Calculated properties

We ran r²SCAN+rVV10 on CdZnSi₂P₄ (I-4, no. 82) and found that its formation energy is -0.3 eV per atom.
When TlGa₃Al₄I₁₆ (P1, no. 1) is calculated with r2SCAN, the formation energy is -0.7 eV per atom.
When PtAuInBi (P3m1, no. 156) is calculated with r2SCAN, the formation energy is -0.3 eV per atom.
We ran PBEsol on Sc₂Zr₃Pt₃ (P6₃/mcm, no. 193) and found that its formation energy is -0.9 eV per atom.
When Li₂Ca₆Sc₄O₁₁ (P-3m1, no. 164) is calculated with r2SCAN, the formation energy is -3.0 eV per atom.
When Be₂SnP₂Se (I-4m2, no. 119) is calculated with r2SCAN, the formation energy is -0.5 eV per atom.
When 2H-chromium disulfide is calculated with HSE06+D3, the formation energy is -0.6 eV per atom.
When Hf₄NbTe₂ (I4/mmm, no. 139) is calculated with r²SCAN+rVV10, the formation energy is -0.5 eV per atom.
When LiSi2As3 (Cmc21) is calculated with LDA, the formation energy is -0.2 eV per atom.
When Hf₂OsRh (Fm-3m, no. 225) is calculated with r2SCAN, the formation energy is -0.8 eV per atom.
When Na7LuSeS (P3m1) is calculated with r2SCAN, the formation energy is -0.8 eV per atom.
When KCaHS (R3m, no. 160) is calculated with PBEsol, the formation energy is -1.1 eV per atom.
We ran r²SCAN+U on nickel dichromate (NiCr₂O₇) (P2₁/c, no. 14) and found that its formation energy is -1.5 eV per atom.
We ran r2SCAN on LBO (lithium triborate) and found that its formation energy is -2.6 eV per atom. When it is measured, the formation enthalpy is -1113.7 kcal/mol for Li2B6O10, or -2.683 eV/atom (polycrystal, 298 K, solution calorimetry).
We ran r²SCAN+rVV10 on Ag₂Sn (P-3m1, no. 164) and found that its formation energy is 0.1 eV per atom.
When magnesium tin nitride (MgSnN₂) (Pna2₁, no. 33) is calculated with r2SCAN, the formation energy is -0.5 eV per atom.
When Yb₂Al₂O₅ (Pnma, no. 62) is calculated with r2SCAN, the formation energy is -3.2 eV per atom.
We ran r²SCAN+rVV10 on PdSiSe (P2₁3, no. 198) and found that its formation energy is -0.4 eV per atom.
When Mg₃ZnSi₃As₆Se (R3, no. 146) is calculated with r²SCANh, the formation energy is -0.5 eV per atom.
When V2MoO8 (Cmm2) is calculated with r²SCAN+rVV10, the formation energy is -2.3 eV per atom.
When FeInO₃ (Pnma, no. 62) is calculated with r²SCAN+U, the formation energy is -1.8 eV per atom.
We ran optB86b-vdW on germanium monoselenide (GeSe) (Pmc2₁, no. 26) (without spin polarization) and found that its formation energy is -0.2 eV per atom. When GeSe (Pnma) is measured, the formation enthalpy is -0.26066 eV/atom (298.15 K).
We ran HSE06+D3 on Cs₂PbO₃ (Cmcm, no. 63) and found that its formation energy is -1.3 eV per atom.
We ran r²SCAN+U on copper oxyselenite-II and found that its formation energy is -0.9 eV per atom.
When calcium acetylide (CaC₂) (Pa-3, no. 205) is calculated with HSE06, the formation energy is 0.1 eV per atom. Experiment gives CaC2 (C11, I4/mmm) a formation enthalpy of -59.8 kJ/mol, or -0.207 eV/atom (298 K).
We ran r2SCAN on In₂Ga₂Hf₅O₁₆ (C2/m, no. 12) and found that its formation energy is -3.0 eV per atom.
We ran r2SCAN on Tm8CAs6 (Fm-3m) and found that its formation energy is -1.5 eV per atom.
We ran r2SCAN on ScTiFeCo (F-43m, no. 216) and found that its formation energy is -0.2 eV per atom.
When NaScTi₂O₆ (Pmc2₁, no. 26) is calculated with PBE0, the formation energy is -3.2 eV per atom.
We ran r2SCAN on Zn₄CoS₅ (I-4, no. 82) and found that its formation energy is -0.9 eV per atom.
We ran r2SCAN on lithium peroxide (Li₂O₂) (C2/m, no. 12) and found that its formation energy is -1.5 eV per atom. Experimentally, Li2O2 (P63/mmc) has a formation enthalpy of -636 kJ/mol (298 K).
We ran r2SCAN on ZrPd₂ (I4/mmm, no. 139) and found that its formation energy is -0.8 eV per atom.